First-principles data

Co3Ru3Ge2Si (P-62m) | PET-OMat-S (machine-learned potential) (remark: doubtful: the cell and its end members may not have kept one structure) | mixing enthalpy with respect to P-62m Ru6Ge2Si and P-62m Co6Ge2Si: 20.95 meV atom⁻¹